InGaZnO4 in the amorphous phase, H atom (neighbours Zn at 1.78 Å (which has 4 O), Zn at 1.84 Å (4 O); nearest O at 2.36 and 2.58 Å) with the most spin in its sphere at an O vacancy holding two H (charge +1; as two H on metals; the missing O was bonded to 2 In, 1 Ga and 1 Zn; nearest metals Ga at 2.1 Å, In at 2.2 Å, Zn at 2.3 Å, In at 2.5 Å and Zn at 3.2 Å) by HSE06 on r2SCAN geometries (remark: a learned potential made the glass; the structure isn't a minimum in HSE06; this form is never the stable one in HSE06) => spin-up minus spin-down s-electron count in the atomic PAW sphere 0.224 electrons
*CH3CH(CH)CH3 → *CH3CH(C)CH3 + *H on the Al/Co-terminated CoAl(110) facet by harmonic transition-state theory on optB88-vdW//rev-vdW-DF2 (remark: the same calculation in rev-vdW-DF2 missed its lab check on barriers) => log10(kf/s⁻¹) at 200 °C 13.0, log10(kf/s⁻¹) at 300 °C 13.0, log10(kf/s⁻¹) at 400 °C 13.0, base-10 logarithm of the per-site reverse rate constant in s⁻¹ at 300 °C and unit coverages 5.8
the gas-phase ion-pair formation e⁻ + Nb(OH)4 → Nb(OH)3⁺ + OH⁻ + e⁻ by r2SCAN-D4//ωB97X-D3(BJ) (remark: not checked against measurements) => thermochemical threshold Eth(0 K) 9.12 eV
amorphous Ta2O5 film surface with an areal OH density of 4.7/nm², reaction HfCp2Cl2 → Hf(C5H5)2Cl* + Cl* (HfCp2Cl2 = dichlorobis(cyclopentadienyl)hafnium), 1.27 nm² supercell, gas pressure 10 Pa by transition-state theory on optB88-vdW//r2SCAN+rVV10 (remark: r2SCAN+rVV10 missed its lab check on sticking probabilities; one patch of a glass that a learned potential made; the product can fall back, so it assumes a further step that takes 1 s; the slab has a lower form) => log₁₀ of the net reaction rate per surface site (s⁻¹) at 150 °C, side reactions ignored -1.2, log₁₀ of the net reaction rate per surface site (s⁻¹) at 250 °C, side reactions ignored -1.4, log₁₀ of the net reaction rate per surface site (s⁻¹) at 350 °C, side reactions ignored -3.2, log₁₀ of the net reaction rate per surface site (s⁻¹) at 450 °C, side reactions ignored -4.8
gas-phase dissociative electron attachment e⁻ + Zn(iBu) → Zn + iBu⁻ by CCSD(T)//ωB97X-D3(BJ) (remark: not checked against measurements) => thermochemical threshold Eth(0 K) 0.55 eV
(benzene)(1,3-cyclohexadiene)ruthenium adsorbed on Si(100)-(2×1), with one Cl on each dimer atom, molecular adsorption, coverage 0.85 nm⁻² by r2SCAN+rVV10 (remark: not checked against measurements; the gap nearly closes, so it's sensitive to the cell and method) => electronic adsorption energy ΔE_ads, exothermic negative -0.60 eV
TiN(111) with a complete O monolayer at the would-be N positions and 1/3 ML of H bound to O, C atom (bonded to H, O and C, and to Ti of the surface) of intact adsorbed benzaldehyde, coverage = 1.08/nm2 by r2SCAN on r2SCAN+rVV10 geometries (remark: an idealized termination; a bond of the surface opens) => ground-state q_Bader(C) 0.27 e, final-state partial charge on C from Bader analysis, including the charge of the core hole -0.65 e, Bader electrons gained by the adsorbate upon core-hole creation (overestimates the charge transfer) 0.61
an isolated pair of neutral Ti and Y atoms, lowest electronic state found, head-on collision, by centre-of-mass energy by scalar-relativistic r2SCAN (remark: not checked against measurements; r2SCAN's free Ti atom has a configuration that isn't the lowest in CCSD(T)) => distance of closest approach r0 at E = 1 eV 1.845 Å, distance of closest approach r0 at E = 3 eV 1.724 Å, distance of closest approach r0 at E = 10 eV 1.535 Å, distance of closest approach r0 at E = 30 eV 1.314 Å, distance of closest approach r0 at E = 100 eV 1.046 Å, distance of closest approach r0 at E = 300 eV 0.810 Å
w-GaN:Y with Y at 8.33% of cation sites, (0001) film, -1% biaxial strain, one Ga44Y4N48 SQS by DFT-LDA (remark: not checked against measurements) => lattice parameter a 3.174 Å, c-axis lattice parameter 5.208 Å
O solute at the 52.2° asymmetric Σ75 (3 -4 0)/(2 -11 10) boundary in NiAl (CsCl structure), lowest-energy decoration found, 3.25 solute atoms per nm² by DFT (r2SCAN) (remark: a lower structure may exist; may depend on the cell's size) => nearest-neighbour O–Al spacing (minimum) 1.79 Å, average Voronoi volume of the O solute atoms 11.6 Å^3
isolated Cr⁰–Sr⁰ atom pair, for the lowest-energy unrestricted determinant found by scalar-relativistic r2SCAN => ⟨S²⟩(R = 2 Å) 6.41, ⟨S²⟩(R = 2.2 Å) 6.71, ⟨S²⟩(R = 2.4 Å) 12.06, ⟨S²⟩(R = 2.6 Å) 12.04, ⟨S²⟩(R = 2.8 Å) 12.04
(0001)-oriented beta-Si3N4 with 6.0 OH plus 6.0 NH per nm² of surface, recoil ejection of OH from the surface, kick along the outward normal to the group OH as a whole, which has 1 O-Si bond to the surface and whose O is outermost, 1.50 nm² cell at 0 K by DFT (r2SCAN) => interatomic distance in the O–Si bond to the surface before momentum transfer 1.63 Å, O-H bond length within the group (before the kick) 0.97 Å, total Bader charge of the group before recoil -0.82 e, Bader partial charge on the recoil oxygen atom before it is kicked -1.50 e, average Bader charge on the bonded Si neighbours prior to recoil 3.11 e
*AlHI2 → *AlI2 + *H on the Al/Ir-terminated IrAl(110) facet by rev-vdW-DF2 => length of the breaking Al-H bond in the transition state 3.03 Å, transition-state imaginary-mode wavenumber with immobile slab atoms, sign dropped 291 1/cm, transition-state net Bader charge of the adsorbate 0.46 e, zero-point energy correction to the forward activation energy -0.07 eV
CFC(O)O adsorbed on Ir(111) by rev-vdW-DF2 => shortest O-Ir distance (adsorbate O, surface Ir) 2.01 Å, shortest C-Ir distance (adsorbate C, surface Ir) 2.07 Å, max. O-C bond length (adsorbate) 1.33 Å, carbon–carbon bond length in the adsorbate 1.53 Å, adsorbate C–F bond length 1.39 Å
amorphous In-Ga-Zn oxide (In:Ga:Zn = 2:1:1), In atom (bonded to 6 O at 2.06 to 2.61 Å), defect-free, quenched sample 3 by LAK on r2SCAN geometries (remark: such values missed their lab check, which had only other elements; a learned potential made the glass) => ¹¹⁵In C_Q 301 MHz
dissociative (e,2e) ionization of gas-phase BH3(OH2) to H2O⁺ and neutral BH3 by B2GP-PLYP-D3(BJ)//ωB97X-D3(BJ) (remark: not checked against measurements) => thermochemical threshold Eth(0 K) 12.88 eV
cyclo[CH2CH2CH2CHCH]* → cyclo[CH2CH2CHCHCH]* + H* on Ru(0001) by rev-vdW-DF2 (remark: not checked against measurements) => ΔrE for separately adsorbed species -0.39 eV
bare monoclinic HfO2(-111), N atom (bonded to N) of intact adsorbed N2O, coverage 0.76 per nm² by r2SCAN ΔSCF on r2SCAN+rVV10 geometries (remark: not checked against measurements) => nitrogen 1s binding energy shift excluding final-state relaxation (measured from N bonded to one neighbouring N in N2O vapour) 0.99 eV
AlMe2(OiPr) adsorbed on bare Ti(0001), molecular adsorption, coverage 0.84 nm⁻² by r2SCAN+rVV10 (remark: the slab's magnetism is unchecked; the slab's magnetism is probably much exaggerated; at best metastable, as a reacted form is lower in r2SCAN+rVV10) => adsorption-induced work function change -0.70 eV, size of the Hirshfeld-partitioned spin moment on the adsorbed species 0.56 μB
orthorhombic Hf0.5Zr0.5O2(100) film on an amorphous SiO2 substrate, O vacancy (charge +2; 5.7 Å into the orthorhombic Hf0.5Zr0.5O2 from the interface; nearest its centre are O at 0.3 Å, Hf at 2.0 Å and Zr at 2.2 Å) in a stack by PBEsol on HSE06 geometries (remark: atoms' shifts narrowly missed their lab check; one small model of the interface; the alloy is an ordered stand-in; atoms move off their sites; the defect has rebonded away from its first site) => change in O 1s binding energy on introducing the defect (initial-state model, single atom, higher in value of 2 kinds of site 2.8 Å from the defect centre) 0.36 eV, defect-induced O 1s core-level binding energy shift (initial-state approximation, mean of 2 atoms at 2.9 Å from the defect centre) 0.26 eV, defect-induced O 1s core-level binding-energy shift without final-state effects, for an individual atom 3.0 Å from the defect centre 0.23 eV, defect-induced Zr 3d core-level binding-energy shift without final-state effects, for an individual atom 3.2 Å from the defect centre 0.40 eV, defect-induced O 1s core-level binding-energy shift without final-state effects, for an individual atom 3.2 Å from the defect centre 0.50 eV, defect-induced O 1s core-level binding-energy shift without final-state effects, for an individual atom 3.3 Å from the defect centre 0.37 eV
gaseous IrS3, name: iridium trisulfide by ωB97X-D3(BJ) => zero point energy (ZPE) 0.123 eV
polar Pca2₁ orthorhombic ZrO2, (011) film, equibiaxial strain +3% (tensile positive) by r2SCAN+rVV10 (remark: not checked against measurements) => mean static relative permittivity at constant strain 29.1, film k value (static, out-of-plane, fixed strain) 30.2, direction-averaged optical permittivity 5.03, εa at fixed strain (static, long axis) 22.8, static dielectric tensor component ε22 at constant strain 31.1, clamped static relative permittivity along the polar axis c 33.3
Ta3N5 (space group Cmcm), sodium interstitial (Na_i) by DFT (r2SCAN) => Q_Bader(Na), q = +1 0.84 e
gas-phase reaction SeHEt → SeH2 + C2H4 by transition-state theory on ωB97M-V//PBE0-D3(BJ) (remark: not checked against measurements) => log10 of the HPL rate constant k∞ in s⁻¹ at 200 °C -16.7, log10 of the HPL rate constant k∞ in s⁻¹ at 300 °C -11.5, log10 of the HPL rate constant k∞ in s⁻¹ at 400 °C -7.8
gas-phase electron-impact dissociative ionization e + SiFCl2Br → SiCl2Br⁺ + F + 2e by ωB97M-V//ωB97X-D3(BJ) (remark: not checked against measurements) => thermochemical threshold Eth(0 K) 14.24 eV
gaseous TiF4(OH2)⁻, doublet, in loosely held pieces, anion of: aquatetrafluorotitanium by ωB97X-D3(BJ) => minimum internuclear distance r_min(Ti–F) 1.854 Å, R_Ti–O 3.728 Å
gaseous SiMe3(SMe), name: (methanethiolato)trimethylsilane by ωB97X-D3(BJ) => zero point energy (ZPE) 4.118 eV
the gas-phase dissociation RhF2(NH2)⁻ → RhF2 + NH2⁻ by ωB97M-V//ωB97X-D3(BJ) (remark: not checked against measurements) => dissociation energy D_0 3.83 eV
bare (110) face of tungsten, bis(ethylcyclopentadienyl)ruthenium adsorbed on a full inhibitor layer of acetic acid (bound by AcOH → C2H3O2* + ½ H2; 7.4 per nm²), less one molecule per cell,, 1.48 nm² supercell, gas pressure 10 Pa by transition-state theory on rev-vdW-DF2//r2SCAN+rVV10 (remark: not checked against measurements; with estimated vibrations) => log10 of the equilibrium fractional coverage by the intact molecule at 250 °C, ignoring reactions -11.7
a-InGaZnO (In:Ga:Zn = 1:3:2), O atom (bonded to 1 In, 1 Ga and 2 Zn; 2.93 Å from the defect) at interstitial H (charge -1; as a hydroxyl; nearest metals Zn at 2.4 Å, In at 2.7 Å, Ga at 2.7 Å, Zn at 2.7 Å and In at 2.8 Å) by HSE06 on r2SCAN geometries (remark: such values missed their lab check; a learned potential made the glass; metals trap two of the electrons, and in HSE06 such forms are almost never as stable as charge +1; includes a lasting rearrangement of the glass) => ¹⁷O quadrupolar coupling constant C_Q 3.01 MHz
a-InGaZnO (In:Ga:Zn = 1:3:6), Zn atom (neighbours O at 1.90, 1.93, 1.99 and 2.17 Å; nearest metal Zn at 3.04 Å; 4.34 Å from the defect) at an O vacancy (charge +1; the missing O was bonded to 2 Ga and 1 Zn; nearest metals Ga at 1.8 Å, Zn at 2.2 Å, Ga at 2.3 Å, Zn at 3.1 Å and Ga at 3.1 Å) by HSE06 on r2SCAN geometries (remark: not checked against measurements; a learned potential made the glass; it may ionize in a larger cell; the isotropic part lacks core polarization; this form is never the stable one in HSE06) => isotropic HFCC of ⁶⁷Zn 14.1 MHz, principal value of A(⁶⁷Zn) with the smallest magnitude 13.4 MHz, principal value of A(⁶⁷Zn) with the second-largest magnitude 13.8 MHz, ⁶⁷Zn hyperfine coupling Azz (largest-magnitude principal value) 15.2 MHz
aqueous conversion of [Ti(OH)3(H2O)3] (octahedral, doublet) to [Ti(OH)3(H2O)2] (trigonal bipyramidal, doublet), reaction balanced with liquid water by LC-ωPBE-D3(BJ)/SMD//B3LYP-D4 with no outer waters (remark: not checked against measurements) => ΔG° at 25 °C -3.9 kJ mol⁻¹